Relaxed structures from a DFT study of the gas-phase ligand exchange YCl3 + SiH2I2 → YCl2I + SiH2ClI

They can include metastable forms and fragments. Learned potentials proposed many of the starting structures.

The products' complex (3 Cl, 2 H, 2 I, 1 Si and 1 Y atoms, singlet), relaxed in ωB97X-D3(BJ):
9
pbc="F F F"
Y -1.533 0.733 -0.39
Cl -3.063 -0.273 -2.016
Cl 0.354 0.192 1.766
Cl -2.782 1.665 1.495
I 0.1 -1.832 -1.088
Si 1.625 -0.875 0.534
H 2.58 0.032 -0.115
H 2.236 -1.95 1.334
I 0.483 2.308 -1.519

The reactants' complex (3 Cl, 2 H, 2 I, 1 Si and 1 Y atoms, singlet), relaxed in ωB97X-D3(BJ):
9
pbc="F F F"
Y -0.822 0.394 -1.522
Cl 0.54 2.294 -0.754
Cl -0.104 -0.679 -3.614
Cl -3.257 0.742 -1.541
I -1.488 -0.125 1.501
Si 0.903 -0.487 1.708
H 1.16 -1.471 2.776
H 1.601 0.794 1.889
I 1.467 -1.461 -0.442
